Computed values

r2SCAN+rVV10 predicts that W(110) with 7.1 F atoms per nm² coadsorbed with a pre-existing (2×1) half monolayer of O in three-fold hollow sites (surface area of 1.13 nm² per cell) (remark: a rebuilt layer, which a real surface needn't reach; from a provisional projection) has a mean back-bond ICOHP before the modification step for surface tungsten that takes up 2 added F (only bonds to oxygen and tungsten that remain intact) of -2.71 eV and an avg. ICOHP of intact W–O/W–W back bonds, after modification, surface W with 2 added F of -2.37 eV.